First-principles data

DFT (PBEsol) predicts that Bi substituting for Sb in HfPdSb in Pnma (1 in 8) has an electronic DOS in a window of about ±0.4 eV centered on the Fermi energy of 0.414 states/eV per atom.